DFT results

LAK on r2SCAN geometries gives an In atom (neighbours O at 2.10, 2.19, 2.28, 2.32 and 2.42 Å; H at 1.77 Å; nearest metal Ga at 3.10 Å; 1.77 Å from the defect) at interstitial H (charge -1; as H on metal; nearest metals In at 1.8 Å, In at 2.2 Å, Zn at 2.4 Å, In at 2.5 Å and In at 3.1 Å) in amorphous multicomponent oxide with In, Ga and Zn cations in a mole ratio of 4:2:3 (remark: such values missed their lab check, which had only other elements; a learned potential made the glass; usually not the lowest form at this charge) a QCC C_Q for In-115 of -389 MHz and a quadrupole asymmetry parameter η of 0.26.
DFT-r2SCAN predicts that an In atom (bonded to 5 O and 1 H; to 5 O without the defect; 1.90 Å from the defect) at an O vacancy holding two H (charge 0; as two H on metals; the missing O was bonded to 3 In; nearest metals In at 2.0 Å, In at 2.3 Å, In at 2.8 Å, Zn at 3.5 Å and Zn at 3.6 Å) in amorphous indium zinc oxide with an atomic In:Zn ratio of 1:5 (remark: such values missed their lab check, which had only other elements; a learned potential made the glass) has a QCC C_Q for In-115 of 116 MHz and a quadrupole asymmetry parameter η of 0.58.
DFT-r2SCAN predicts that an In atom (bonded to 6 O at 2.07 to 2.60 Å) in amorphous indium zinc oxide with an atomic In:Zn ratio of 1:2 (defect-free, quenched sample 1) (remark: such values missed their lab check, which had only other elements; a learned potential made the glass) has a QCC C_Q for In-115 of 348 MHz and a quadrupole asymmetry parameter η of 0.42.
LAK on r2SCAN geometries predicts that an In atom (bonded to 6 O at 2.05 to 2.54 Å) in InGaZnO₄ quenched into the amorphous state at 270 K ps⁻¹ (defect-free, quenched sample 4) (remark: such values missed their lab check, which had only other elements; a learned potential made the glass) has a QCC C_Q for In-115 of 130 MHz.
DFT-r2SCAN gives an In atom (bonded to 5 O and 1 H; to 6 O without the defect; 2.02 Å from the defect) at an O vacancy holding one H (charge +1; as H on metal; the missing O was bonded to 3 In; nearest metals In at 2.0 Å, In at 2.0 Å, In at 2.2 Å, Ga at 3.5 Å and Zn at 3.7 Å) in amorphous multicomponent oxide with In, Ga and Zn cations in a mole ratio of 3:1:2 (remark: such values missed their lab check, which had only other elements; a learned potential made the glass; the sign means little, as η is near 1) a QCC C_Q for In-115 of 115 MHz and a quadrupole asymmetry parameter η of 0.90.
DFT-r2SCAN gives an In atom (bonded to 5 O at 2.04 to 2.23 Å) in amorphous multicomponent oxide with In, Ga and Zn cations in a mole ratio of 1:1:2 (defect-free, quenched sample 6) (remark: such values missed their lab check, which had only other elements; a learned potential made the glass) a QCC C_Q for In-115 of -228 MHz and a quadrupole asymmetry parameter η of 0.82.
HSE06 on r2SCAN geometries predicts that an In atom (neighbours O at 2.07, 2.13, 2.17 and 2.40 Å; H at 1.82 Å; nearest metal Ga at 3.13 Å; 1.82 Å from the defect) at interstitial H (charge -1; as H on metal; nearest metals In at 1.8 Å, In at 2.2 Å, Ga at 2.6 Å, In at 2.8 Å and In at 3.4 Å) in amorphous multicomponent oxide with In, Ga and Zn cations in a mole ratio of 3:1:1 (remark: such values missed their lab check, which had only other elements; a learned potential made the glass; usually not the lowest form at this charge; includes a lasting rearrangement of the glass) has a QCC C_Q for In-115 of 370 MHz and a quadrupole asymmetry parameter η of 0.55.
HSE06 on r2SCAN geometries predicts that an In atom (bonded to 5 O at 2.06 to 2.29 Å) in amorphous indium zinc oxide with an atomic In:Zn ratio of 5:1 (defect-free, quenched sample 1) (remark: such values missed their lab check, which had only other elements; a learned potential made the glass) has a QCC C_Q for In-115 of -296 MHz.
DFT-r2SCAN predicts that an In atom (bonded to 5 O at 2.10 to 2.26 Å) in amorphous In-Ga-Zn oxide (In:Ga:Zn = 2:2:1) (defect-free, quenched sample 8) (remark: such values missed their lab check, which had only other elements; a learned potential made the glass) has a QCC C_Q for In-115 of 194 MHz and a quadrupole asymmetry parameter η of 0.61.
DFT-r2SCAN predicts that an In atom (bonded to 6 O; 3.18 Å from the defect) at an O vacancy holding two H (charge +2; as one H on metal and a hydroxyl; the missing O was bonded to 2 In and 1 Zn; nearest metals Zn at 1.9 Å, In at 2.0 Å, In at 2.3 Å, In at 3.2 Å and In at 3.4 Å) in amorphous In-Zn oxide (In:Zn = 1:1) (remark: such values missed their lab check, which had only other elements; a learned potential made the glass) has a QCC C_Q for In-115 of -268 MHz and a quadrupole asymmetry parameter η of 0.70.
HSE06 on r2SCAN geometries predicts that an In atom (bonded to 6 O; 3.58 Å from the defect) at interstitial H (charge -1; as H on metal; nearest metals In at 1.9 Å, In at 2.0 Å, Ga at 2.8 Å, In at 3.0 Å and In at 3.1 Å) in amorphous multicomponent oxide with In, Ga and Zn cations in a mole ratio of 4:1:1 (remark: such values missed their lab check, which had only other elements; a learned potential made the glass; usually not the lowest form at this charge) has a QCC C_Q for In-115 of 84 MHz.
LAK on r2SCAN geometries gives an In atom (bonded to 6 O; 3.68 Å from the defect) at an O vacancy (charge +2; the missing O was bonded to 2 In, 1 Ga and 1 Zn; nearest metals Zn at 2.2 Å, Ga at 2.4 Å, In at 2.4 Å, In at 2.6 Å and Zn at 3.5 Å) in amorphous multicomponent oxide with In, Ga and Zn cations in a mole ratio of 2:1:1 (remark: such values missed their lab check, which had only other elements; a learned potential made the glass) a QCC C_Q for In-115 of 172 MHz.
DFT-r2SCAN gives an In atom (bonded to 6 O at 2.11 to 2.30 Å) (the higher in coupling of 2 such) in amorphous multicomponent oxide with In, Ga and Zn cations in a mole ratio of 10:1:1 (defect-free, quenched sample 3) (remark: such values missed their lab check, which had only other elements; a learned potential made the glass) a QCC C_Q for In-115 of 159 MHz and a quadrupole asymmetry parameter η of 0.76.
LAK on r2SCAN geometries predicts that an In atom (bonded to 6 O; to 5 O without the defect; 3.40 Å from the defect) at an O vacancy (charge +2; the missing O was bonded to 3 In and 1 Zn; nearest metals In at 2.3 Å, In at 2.7 Å, Zn at 2.7 Å, In at 2.8 Å and In at 3.4 Å) in amorphous multicomponent oxide with In, Ga and Zn cations in a mole ratio of 5:1:3 (remark: such values missed their lab check, which had only other elements; a learned potential made the glass; includes a lasting rearrangement of the glass) has a QCC C_Q for In-115 of -323 MHz.
HSE06 on r2SCAN geometries predicts that an In atom (bonded to 5 O; 3.72 Å from the defect) at an O vacancy holding one H (charge +1; as H on metal; the missing O was bonded to 4 In; nearest metals In at 2.1 Å, In at 2.2 Å, In at 2.3 Å, In at 3.0 Å and Ga at 3.3 Å) in amorphous indium gallium oxide with an atomic In:Ga ratio of 3:1 (remark: such values missed their lab check, which had only other elements; a learned potential made the glass) has a QCC C_Q for In-115 of -240 MHz.
LAK on r2SCAN geometries gives an In atom (bonded to 5 O; 3.55 Å from the defect) at interstitial H (charge -1; as H on metal; nearest metals Zn at 1.8 Å, In at 1.9 Å, Zn at 2.4 Å, In at 3.3 Å and Zn at 3.4 Å) in amorphous In-Ga-Zn oxide (In:Ga:Zn = 2:1:2) (remark: such values missed their lab check, which had only other elements; a learned potential made the glass; usually not the lowest form at this charge) a QCC C_Q for In-115 of 205 MHz.